Simulation summary

potassium rhodium indium hydride (K2RhInH6) [Fm-3m], temperature: 300, doping: 20 by a relaxation time of 10 fs in r2SCAN -> (S²σ)_max for electron doping (CRTA, τ = 10 fs, T = 300 K) 80.9 μW/(cm K²), p-type PF_max (300 K, τ = 10 fs) 7.2 μW/(cm K²)
Sb4Te2Se [R-3m], temperature: 300, doping: 20 by a relaxation time of 10 fs in LDA with spin-orbit coupling -> (S²σ)_max for electron doping (CRTA, τ = 10 fs, T = 300 K) 27.1 μW/(cm K²)
GeSi [P63mc], temperature: 300, doping: 20 by a relaxation time of 10 fs in r2SCAN with spin-orbit coupling -> (S²σ)_max for electron doping (CRTA, τ = 10 fs, T = 300 K) 28.5 μW/(cm K²), p-type PF_max (300 K, τ = 10 fs) 4.3 μW/(cm K²)
CdAs2 [I4122], temperature: 300, doping: 18 by a relaxation time of 10 fs in r2SCAN with spin-orbit coupling -> (S²σ)_max for electron doping (CRTA, τ = 10 fs, T = 300 K) 5.0 μW/(cm K²), p-type PF_max (300 K, τ = 10 fs) 12.3 μW/(cm K²)
potassium palladium bromide (K2PdBr6) [Fm-3m], temperature: 300, doping: 20 by a relaxation time of 10 fs in r2SCAN -> (S²σ)_max for electron doping (CRTA, τ = 10 fs, T = 300 K) 7.4 μW/(cm K²), p-type PF_max (300 K, τ = 10 fs) 29.9 μW/(cm K²)
ZnAuPS4 [I-4], temperature: 300, doping: 19 by a relaxation time of 10 fs in r2SCAN -> (S²σ)_max for electron doping (CRTA, τ = 10 fs, T = 300 K) 2.2 μW/(cm K²), p-type PF_max (300 K, τ = 10 fs) 19.8 μW/(cm K²)
Hg3TeS2 [Imm2], temperature: 300, doping: 20 by a relaxation time of 10 fs in r2SCAN with spin-orbit coupling -> (S²σ)_max for electron doping (CRTA, τ = 10 fs, T = 300 K) 1.6 μW/(cm K²), p-type PF_max (300 K, τ = 10 fs) 7.8 μW/(cm K²)
GaGe2Te [R3m], temperature: 300, doping: 20 by a relaxation time of 10 fs in r2SCAN -> (S²σ)_max for electron doping (CRTA, τ = 10 fs, T = 300 K) 4.0 μW/(cm K²), p-type PF_max (300 K, τ = 10 fs) 3.9 μW/(cm K²)